We ran HSE06 on r2SCAN geometries on an O atom (bonded to 2 In and 1 Ga; 3.71 Å from the defect) at an O vacancy holding one H (charge +1; as H on metal; the missing O was bonded to 2 In and 2 Zn; nearest metals In at 2.2 Å, Zn at 2.3 Å, Zn at 3.2 Å, In at 3.3 Å and Ga at 3.5 Å) in low-density non-crystalline InGaZnO₄ (mass density 5.24 g/cm³) (remark: such values missed their lab check; a learned potential made the glass; includes a lasting rearrangement of the glass) and found that its ¹⁷O C_Q is 5.40 MHz.